Simulation summary

product complex for the gas-phase ligand-exchange reaction WBr5 + Si2H6 → WHBr4 + SiH3SiH2Br, doublet spin state; r²SCAN-D4//ωB97X-D3(BJ) (remark: not checked against measurements; strong spin-orbit coupling is left out); H_rel (298 K, separated reactants as zero) -16.6 kJ/mol
dissociative (e,2e) reaction of gas-phase MoOF leading to neutral MoO and the F⁺ ion; r²SCAN-D4//ωB97X-D3(BJ) (remark: not checked against measurements); Eth (thermochemical, 0 K) 23.52 eV